Simulation summary

Formula  Case  Functional  Remark  ¹¹⁵In isotropic hyperfine coupling constant [MHz]  A_min(¹¹⁵In) (hyperfine principal value of smallest magnitude) [MHz]  Intermediate-magnitude principal value of the ¹¹⁵In hyperfine tensor [MHz]  A_max(¹¹⁵In) (hyperfine principal value of largest magnitude) [MHz]
low-density amorphous InGaZnO4 (5.53 g/cm³)  In atom (neighbours O at 2.08, 2.13, 2.14, 2.41 and 2.58 Å; nearest metal Ga at 3.10 Å; 1.93 Å from the defect) with the most spin in its sphere at an O vacancy with one H 3.2 Å away (charge 0; as H on metal; the missing O was bonded to 3 In and 1 Ga; the metals nearest to the vacant site are In at 1.9 Å, Zn at 2.1 Å, In at 2.3 Å, Ga at 3.0 Å and Ga at 3.5 Å)  LAK on r2SCAN geometries  not checked against measurements; a learned potential made the glass; the isotropic part lacks core polarization; this form is never the stable one in HSE06  3849  3773  3780  3993
amorphous In-Ga-Zn oxide (In:Ga:Zn = 3:1:1)  In atom (neighbours O at 2.06, 2.09, 2.10, 2.12 and 2.18 Å; nearest metal In at 3.19 Å; 2.17 Å from the defect) at an O vacancy with one H 2.9 Å away (charge 0; as H on metal; the missing O was bonded to 2 In, 1 Ga and 1 Zn; the metals nearest to the vacant site are Ga at 1.6 Å, In at 2.2 Å, In at 2.3 Å, Zn at 2.4 Å and Ga at 3.2 Å)  HSE06 on r2SCAN geometries  not checked against measurements; a learned potential made the glass; the structure isn't a minimum in HSE06; it may ionize in a larger cell; this method's Ga and In couplings were 30 to 70% too small in two measured radicals; the isotropic part lacks core polarization; this form is never the stable one in HSE06  83.6  75.8  77.7  97.2